Calculated properties

PbLa3Se3 [C2] by r²SCAN+rVV10 → density 7.21 g/cm³, energy relative to competing phases 45 meV per atom, cohesive energy 5.34 eV per atom